First-principles data

Cs2 O2 Sn1 (space group P-1, No. 2), on the lattice of Cs2PbO2 by r2SCAN → calculated minimum direct band gap 1.794 eV
Ca2ZnSb2 (space group C2/m) by r2SCAN+SOC → formation energy per atom -0.84 eV/atom
Ni3Cu3Sn2 (space group Pmmm) by PET-OMat-S (machine-learned potential) → bulk modulus 136 GPa
C10H20MgO12 (space group P-1, No. 2) by HSE06+D3(BJ) → calculated minimum direct band gap 4.259 eV
LiLuRhSb (space group F-43m), on the lattice of LiScRhSb by r2SCAN+SOC → directionally averaged hole effective mass (harmonic mean) 0.270 m0
O11 Sr4 Zr4 (space group Amm2, No. 38) by revTPSS (remark: doubtful: it includes the strain energy of another functional's geometry) → formation energy per atom -3.16 eV/atom
Cr1 Cs2 H6 Li1 (space group P-3m1, No. 164), spins alternating (10-11) planes by r2SCAN → net spin moment 0.00 μ_B/atom
BiAsO4 (space group I41/amd) by r2SCAN → median optical transition energy 7.710 eV
MnFe6Ge6 (space group P6/mmm), -1% uniaxial strain along [11-20] by PBEsol → mean atomic volume 12.7 Å3/atom
Ge1 Mn1 Ni1 (space group P63/mmc, No. 194), spins up-down-up-down by HSE06 → calculated band gap 0.00 eV
Ag3 Bi1 Se4 (space group I-42m, No. 121), +2.4% biaxial strain in the (001) plane, other dimensions held by MVS → electronic density of states near the Fermi level (within about 0.2 eV) 0.492 states/eV per atom
Cd1 Mn1 Se2 (space group Cm, No. 8), -0.8% biaxial strain in the (001) plane by LDA → largest local magnetic moment (spin contribution) 4.039 μ_B